formula  space group  system  method  result
MnCl2 (manganese chloride)  Fd-3m, No. 227  temperature: 300  Boltzmann equation in r2SCAN+U+rVV10  mean width of the phonons, as a share of their frequency, at 300 K by the Boltzmann equation in r2SCAN+U 3.30 %; share of the lattice thermal conductivity that is tunnelling between modes at 300 K by the Boltzmann equation in r2SCAN+U 9.00 %
FeGaAl2O6  R3  temperature: 300, grain: 20  Boltzmann equation in r2SCAN+U  mean width of the phonons, as a share of their frequency, at 300 K by the Boltzmann equation in r2SCAN+U 1.30 %; share of the lattice thermal conductivity that is tunnelling between modes at 300 K by the Boltzmann equation in r2SCAN+U 3.00 %
Rb4Cu6O5  P63/m  -  Boltzmann equation in r2SCAN+U  mean width of the phonons, as a share of their frequency, at 300 K by the Boltzmann equation in r2SCAN+U 8.10 %
GaCrTeO6  P42nm, No. 102  temperature: 300  Boltzmann equation in r2SCAN+U  mean width of the phonons, as a share of their frequency, at 300 K by the Boltzmann equation in r2SCAN+U 0.77 %; share of the lattice thermal conductivity that is tunnelling between modes at 300 K by the Boltzmann equation in r2SCAN+U 1.13 %
K3CuO2 (potassium copper oxide)  Pnnm, No. 58  -  Boltzmann equation in r2SCAN+U  mean width of the phonons, as a share of their frequency, at 300 K by the Boltzmann equation in r2SCAN+U 8.40 %
delafossite CuScO2  R-3m  temperature: 300  Boltzmann equation in r2SCAN+U  mean width of the phonons, as a share of their frequency, at 300 K by the Boltzmann equation in r2SCAN+U 1.55 %; share of the lattice thermal conductivity that is tunnelling between modes at 300 K by the Boltzmann equation in r2SCAN+U 0.60 %
NiFeF4 (nickel iron fluoride)  Cmmm, No. 65  temperature: 300  Boltzmann equation in r2SCAN+U  mean width of the phonons, as a share of their frequency, at 300 K by the Boltzmann equation in r2SCAN+U 2.30 %; share of the lattice thermal conductivity that is tunnelling between modes at 300 K by the Boltzmann equation in r2SCAN+U 3.00 %
Mg3NiO4  Pm-3m  temperature: 300, grain: 20  Boltzmann equation in r2SCAN+U  mean width of the phonons, as a share of their frequency, at 300 K by the Boltzmann equation in r2SCAN+U 0.85 %; share of the lattice thermal conductivity that is tunnelling between modes at 300 K by the Boltzmann equation in r2SCAN+U 1.60 %
KNiO2  P-1  temperature: 300  Boltzmann equation in r2SCAN+U  mean width of the phonons, as a share of their frequency, at 300 K by the Boltzmann equation in r2SCAN+U 1.70 %; share of the lattice thermal conductivity that is tunnelling between modes at 300 K by the Boltzmann equation in r2SCAN+U 16.00 %
InMoO3 (indium molybdenum oxide)  R-3, No. 148  temperature: 300  Boltzmann equation in r2SCAN+U  mean width of the phonons, as a share of their frequency, at 300 K by the Boltzmann equation in r2SCAN+U 1.42 %; share of the lattice thermal conductivity that is tunnelling between modes at 300 K by the Boltzmann equation in r2SCAN+U 1.43 %
delafossite CuAlO2  R-3m, No. 166  temperature: 300  Boltzmann equation in r2SCAN+U  mean width of the phonons, as a share of their frequency, at 300 K by the Boltzmann equation in r2SCAN+U 1.90 %; share of the lattice thermal conductivity that is tunnelling between modes at 300 K by the Boltzmann equation in r2SCAN+U 0.00 %
KNaTiCl6 (potassium sodium titanium chloride)  P21, No. 4  temperature: 300  Boltzmann equation in r2SCAN+U+rVV10  mean width of the phonons, as a share of their frequency, at 300 K by the Boltzmann equation in r2SCAN+U 14.97 %
NiCr2O7 (nickel chromium oxide)  Cmcm, No. 63  temperature: 300  Boltzmann equation in r2SCAN+U  mean width of the phonons, as a share of their frequency, at 300 K by the Boltzmann equation in r2SCAN+U 6.65 %; share of the lattice thermal conductivity that is tunnelling between modes at 300 K by the Boltzmann equation in r2SCAN+U 27.70 %
MnV3Cl8  P-3m1  temperature: 300  Boltzmann equation in r2SCAN+U+rVV10  mean width of the phonons, as a share of their frequency, at 300 K by the Boltzmann equation in r2SCAN+U 1.50 %; share of the lattice thermal conductivity that is tunnelling between modes at 300 K by the Boltzmann equation in r2SCAN+U 2.00 %
2H delafossite CuCrO2  -  temperature: 300  Boltzmann equation in r2SCAN+U  mean width of the phonons, as a share of their frequency, at 300 K by the Boltzmann equation in r2SCAN+U 0.78 %; share of the lattice thermal conductivity that is tunnelling between modes at 300 K by the Boltzmann equation in r2SCAN+U 0.33 %
MgNiPt2O6 (magnesium nickel platinum oxide)  R3, No. 146  temperature: 300  Boltzmann equation in r2SCAN+U  mean width of the phonons, as a share of their frequency, at 300 K by the Boltzmann equation in r2SCAN+U 0.80 %; share of the lattice thermal conductivity that is tunnelling between modes at 300 K by the Boltzmann equation in r2SCAN+U 0.75 %